DFT results

## monoclinic cesium cerium plutonium selenide (Cs2CePuSe4) (P2/m)
r²SCAN+rVV10 results
electron effective mass at 2° from the a axis: 19 m0
electron effective mass along the b axis: 48 m0

## K2Sc(CO3)(PO4) (P21/m)
r²SCAN results
electron effective mass along the b axis: 5.9 m0
electron mass parallel to the a-axis: 6.0 m0

## tetragonal calcium zinc chloride (CaZnCl4) (I41/a)
r²SCAN results
conduction-band effective mass parallel to the ab plane: 0.47 m0
effective electron mass in the c direction: 0.71 m0

## rhombohedral Li4Pu3AsS8 (R-3m)
r²SCAN results
conduction-band effective mass parallel to the ab plane: 6.0 m0
effective electron mass in the c direction: 29 m0

## monoclinic C4H3NO3 (P21/c)
r²SCAN+rVV10 results
electron effective mass at 2° from the normal to the bc plane: 1.9 m0
electron effective mass along the b axis: 4.7 m0
electron mass 2° off the c-axis: 6.9 m0

## monoclinic Ag2CO3 (C2/c)
r²SCAN results
electron effective mass along the b axis: 0.34 m0
electron effective mass at 12° from the a axis: 0.53 m0
electron effective mass at 12° from c*: 1.1 m0

## orthorhombic beryllium tin nitride (BeSnN2) (Pna21)
r²SCAN results
effective electron mass in the c direction: 0.23 m0
electron effective mass along the b axis: 0.23 m0
electron mass parallel to the a-axis: 0.27 m0

## MgCd2As2 (P-3m1)
r²SCAN results
conduction-band effective mass parallel to the ab plane: 0.18 m0
effective electron mass in the c direction: 0.16 m0

## monoclinic potassium silver beryllium fluoride (KAgBeF5) (C2/c)
r²SCAN results
effective electron mass in the c direction: 1.2 m0
electron effective mass along the b axis: 32 m0
electron effective mass m* parallel to the reciprocal axis a*: 42 m0

## BaEuAl4O8 (Imm2)
r²SCAN results
electron effective mass along the b axis: 0.46 m0
effective electron mass in the c direction: 0.47 m0
electron mass parallel to the a-axis: 0.51 m0

## triclinic C13H10Cl2N2PtS (P-1)
r²SCAN+rVV10 results
me* (10° from [10−1]): 14 m0

## TlUBr6 (Cc)
r²SCAN+rVV10 results
electron mass parallel to the a-axis: 3.9 m0
electron effective mass along the b axis: 5.5 m0